Computed values

crystal & symmetry & case & experimental value & theory & result \\
\hline
HfZrSi2O8 & I-4m2 & - & - & HSE03 & computed largest spacing between adjacent energy levels near the Fermi level 6.343 eV; computed energy gap between occupied and unoccupied states 6.343 eV \\
monoclinic GeN$_{4}$Si$_{2}$ & P2$_{1}$/m, no. 11 & - & - & HSE06@PBE & computed largest spacing between adjacent energy levels near the Fermi level 5.094 eV; computed energy gap between occupied and unoccupied states 5.094 eV \\
tetragonal ordered AlSb$_{0.5}$As$_{0.5}$ & P$\bar{4}$m2, no. 115 & tin substituting for arsenic (Sn$_{\mathrm{As}}$), 1 out of 8 & - & PBEsol & computed largest spacing between adjacent energy levels near the Fermi level 0.478 eV; computed energy gap between occupied and unoccupied states 0.000 eV \\
CdZnTe2 & P1 & - & - & PBEsol & computed largest spacing between adjacent energy levels near the Fermi level 0.849 eV; computed energy gap between occupied and unoccupied states 0.849 eV \\
orthorhombic ordered AlP$_{0.75}$As$_{0.25}$ & Amm2, no. 38 & carbon substituting for phosphorus (C$_{\mathrm{P}}$) (site 2 of 2), 1 out of 18 & - & PBEsol & computed largest spacing between adjacent energy levels near the Fermi level 1.156 eV; computed energy gap between occupied and unoccupied states 0.000 eV \\
trigonal Ba$_{3}$Nb$_{2}$O$_{9}$Sr & P$\bar{3}$m1, no. 164 & potassium substituting for barium (K$_{\mathrm{Ba}}$) (12-fold site), 1 out of 6 & - & HSE06 & computed largest spacing between adjacent energy levels near the Fermi level 3.712 eV; computed energy gap between occupied and unoccupied states 0.000 eV \\
tetragonal barium zirconium oxide & I4/mcm, no. 140 & scandium substituting for zirconium (Sc$_{\mathrm{Zr}}$), 1 out of 6 & undoped BaZrO3 (cubic perovskite, Pm-3m): band gap = 5.3 eV & HSE06 & computed largest spacing between adjacent energy levels near the Fermi level 4.108 eV; computed energy gap between occupied and unoccupied states 0.000 eV; highest spin moment of any atom 0.100 μB \\
rhombohedral CaF$_{2}$HfO$_{2}$ & R3m, no. 160 & neutral fluorine vacancy (V$_{\mathrm{F}}$) (7-fold site), 24-atom simulation cell & - & PBEsol & computed largest spacing between adjacent energy levels near the Fermi level 4.046 eV \\